Calculated properties

When Be2GaC [R-3m] is calculated with r²SCAN, the density is 3.83 g/cm^3, the cohesive energy is 4.48 eV/atom and the density of states at the Fermi level is 0.249 per eV per atom.
We ran r²SCAN on CuOZr₃ [Cmcm] and found that its density is 7.14 g/cm^3, its formation energy ΔE_cp relative to the most competing phases is 8 meV per atom, its cohesive energy is 6.04 eV/atom and its density of states at the Fermi level is 0.74 per eV per atom.
When In₄SSe₂ [Pnnm] is calculated with r2SCAN+rVV10, the density is 5.71 g/cm^3, the formation energy ΔE_cp relative to the most competing phases is 19 meV per atom and the cohesive energy is 3.28 eV/atom.
We ran r²SCAN on C₃Nb₂Sc₂ [P4/mmm] and found that its density is 5.61 g/cm^3, its formation energy ΔE_cp relative to the most competing phases is 140 meV per atom, its cohesive energy is 6.86 eV/atom and its density of states at the Fermi level is 0.38 per eV per atom.
We ran r²SCAN on O₄SnTi [Cmm2] and found that its density is 5.65 g/cm^3, its formation energy ΔE_cp relative to the most competing phases is 24 meV per atom and its cohesive energy is 5.79 eV/atom.
When NaBi2Sb3O11 [Pn-3] is calculated with r²SCAN, the density is 7.55 g/cm^3, the formation energy ΔE_cp relative to the most competing phases is -5 meV per atom and the cohesive energy is 4.22 eV/atom.
When F₂HKMg [P4/mmm] is calculated with r2SCAN+rVV10, the density is 2.73 g/cm^3, the formation energy ΔE_cp relative to the most competing phases is 17 meV per atom and the cohesive energy is 3.90 eV/atom.
We ran r2SCAN+rVV10 on K2NaTe2I [P63/mmc] and found that its density is 3.40 g/cm^3, its formation energy ΔE_cp relative to the most competing phases is 49 meV per atom and its cohesive energy is 2.72 eV/atom.